Computed values

LDA gives hexagonal CaCuB (P-6m2) (remark: doubtful) a mean Fermi velocity of 4.575 10⁵ m/s.
GGA-PBEsol predicts that tetragonal Pd3Sn (I4/mmm) has a density of states within about 0.2 eV of the Fermi level of 0.342 states/eV per atom, a mean Fermi velocity of 7.980 10⁵ m/s, a Drude plasma energy (mean over directions) of 6.250 eV, a Drude plasma energy (in the basal plane) of 5.498 eV, a Drude plasma energy (along c) of 7.533 eV and a resistivity times mean free path, ρλ (mean over directions) of 10.75 10⁻¹⁶ Ω m².
HSE gives monoclinic HfSn2PtS8 (C2/m) a volume of 23 Å³ per atom.
r²SCAN gives inverse perovskite Ca3SnO (remark: without LO-TO splitting) a highest zone-center phonon frequency of 305 cm⁻¹.
MS0 predicts that HfSnSe2Te2 (C2/m) has a volume of 29 Å³ per atom.
r2SCAN+rVV10 predicts that orthorhombic TiNiB (Cmcm) has a formation energy of -0.7 eV per atom.
HSE gives monoclinic ordered Mg0.25Hg0.25Zn0.5Te (Cm) a calculated band gap of 1.4 eV.
LDA (VWN) gives trigonal Mg2Al2S3Te2 (P-3m1) ((0001) in-plane biaxial strain of -0.8%) a calculated band gap of 2.1 eV.
GGA-PBEsol predicts that monoclinic CuNb3O8 (C2/c) (remark: doubtful) has a mean electronic relative permittivity of 10.49 and a long-wavelength refractive index (mean over directions) of 3.239.
GGA-PBEsol predicts that fluorite-type MgH2 has a formation energy of -0.1 eV per atom. In the lab, MgH2 (P42/mnm) shows a formation enthalpy of -75.3 kJ/mol, or -0.26 eV/atom (298.15 K).
GGA-PBEsol gives hexagonal NaZnSb (P63/mmc) an elastic constant C13 of 9.24 GPa, an elastic constant C33 of 24.76 GPa, an elastic constant C44 of 10.61 GPa, a Poisson's ratio (Hill average) of 0.234, a longitudinal speed of sound in a polycrystal of 3.549 km/s and a transverse speed of sound in a polycrystal of 2.090 km/s.
PET-OMAD-S (machine-learned potential) gives cubic Ba2ZrNbO6 (Fm-3m) a shear modulus (Hill average) of 91.09 GPa, a Young's modulus (Hill average) of 231.1 GPa, an elastic constant C11 of 329.7 GPa, an elastic constant C12 of 84.65 GPa, an elastic constant C44 of 74.58 GPa and a Poisson's ratio (Hill average) of 0.269.
PET-MAD-S 1.6 (machine-learned potential) predicts that monoclinic ordered SrHg2Al0.5In0.5Si (C2) has a bulk modulus of 51 GPa.
GGA-PBEsol predicts that V2MoCu (P4/mmm) has a formation energy of 0.1 eV per atom.
GGA-PBEsol gives orthorhombic Zr2PtPd (Cmmm) a density of states within about 0.2 eV of the Fermi level of 1.034 states/eV per atom, a mean Fermi velocity of 4.537 10⁵ m/s, a Drude plasma energy (mean over directions) of 6.421 eV and a resistivity times mean free path, ρλ (mean over directions) of 6.655 10⁻¹⁶ Ω m².
r²SCAN gives Pt5SiAs (P4/mmm) a density of states within about 0.2 eV of the Fermi level of 0.487 states/eV per atom.